First-principles data

GaAs (gallium monoarsenide), Sn substituting for Ga next to the Ga vacancy, charge 0, spin 1, about Cs symmetry, nucleus: As with 4 Ga at 2.45 to 2.48 Å, 4.1 Å from the atom with the most spin, mean of 2 alike by r²SCAN on HSE06 geometries (remark: probably depends on the cell's size) -> ⁷⁵As NQCC 13.6 MHz, spin-up minus spin-down electron count in the atom's Voronoi cell 0.047 electrons